monoclinic (P21/c) Hf0.5Zr0.5O2 with La on 6.25% of the cation sites and Ta on 6.25% of the cation sites, clamped to the polar phase's (001) plane at +2% biaxial strain, in its own lowest orientation, one quasi-random Hf14Zr14La2Ta2O64 cell; r²SCAN+rVV10; average effective coordination number of Ta: 6.3; mean bond length of tantalum atoms: 2.035 Å; average effective coordination number of O: 3.3; mean bond length of oxygen atoms: 2.134 Å
polar o-ZrO₂ co-doped on the cation sublattice with Sr (6.25%) and Ta (12.5%), cell and ions relaxed to zero stress, single Zr₂₆Ta₄Sr₂O₆₄ SQS cell; r²SCAN+rVV10; average effective coordination number of Ta: 6.4; mean bond length of tantalum atoms: 2.039 Å; average effective coordination number of Zr: 6.6; mean bond length of zirconium atoms: 2.142 Å; average effective coordination number of Sr: 6.9; mean bond length of strontium atoms: 2.398 Å